Computed values

compound  system  functional  remark  log10 of the rate of crossing the barrier in s⁻¹ (from the gas at 1 Torr, per free site, 25 °C)  log10 of the rate of crossing the barrier in s⁻¹ (from the gas at 1 Torr, per free site, 250 °C)  log10 of the rate of crossing the barrier in s⁻¹ (from the gas at 1 Torr, per free site, 600 °C)
(111) surface of silicon with one H atop every top-layer Si atom  etch step Cl2(g) → Cl (on a further Si) + Cl (on a further Si), with the surface's Si-Si and Si-Si and Si-H parted (the first reaction of Cl2 near the Si-Si back bond of (*Si)2SiCl2; once the site has reacted with 1 HCl), 1.15 nm² surface cell  transition-state theory on RPBE//r2SCAN+rVV10  r2SCAN+rVV10 missed its lab check on barriers; another bond may react more easily  -12.7  -5.9  -2.0
α-cristobalite SiO2(101) with 4.9 Q3 silanols per nm²  etch step (*O)2SiF2 + H(g) → (*O)SiHF2 + *O• (H• breaking the Si-O back bond, from the Si side; once the site has reacted with 1 HF), 1.63 nm² surface cell  transition-state theory on HSE06-D3(BJ)//r2SCAN+rVV10  this method missed its lab check on barriers; semilocal DFT tends to lower or remove radicals' barriers  -38.8  -19.9  -9.9